compound	space group	functional	bulk modulus [GPa]
AgRuZn2	Fm-3m	PET-MAD-S 1.6 (machine-learned potential)	144
La3P2S	P-3m1	MACE-MPA-0 (machine-learned potential)	74